Calculated properties

| compound | symmetry | functional | result |
|---|---|---|---|
| Ba3Mg3Cu2Au | P-6 | r²SCAN | mass per unit volume 5.157 g/cc; mean nearest-neighbour distance 3.092 Å; unit-cell parameter a 8.302 Å; lattice constant c 4.363 Å; average distance from Au to its 6 nearest neighbors 3.324 Å; average distance from Cu to its 6 nearest neighbors 3.063 Å |
| MgZn4Cd3S2Se2Te4 | P1 | HSE | mass per unit volume 5.103 g/cc; mean nearest-neighbour distance 2.520 Å; unit-cell parameter a 6.024 Å; lattice constant b 6.026 Å; lattice constant c 12.15 Å; average distance from Cd to its 4 nearest neighbors 2.706 Å |
| Ti5VPd3 | Fmm2 | r²SCAN | mass per unit volume 7.212 g/cc; mean nearest-neighbour distance 2.689 Å; unit-cell parameter a 4.350 Å; lattice constant b 13.06 Å; lattice constant c 9.880 Å; average distance from Ti to its 14 nearest neighbors 2.912 Å |
| Ag2Ga2Te3Se | Fmm2 | r²SCAN | mass per unit volume 5.820 g/cc; mean nearest-neighbour distance 2.583 Å; unit-cell parameter a 8.407 Å; lattice constant b 8.553 Å; lattice constant c 12.97 Å; average distance from Te to its 4 nearest neighbors 2.711 Å |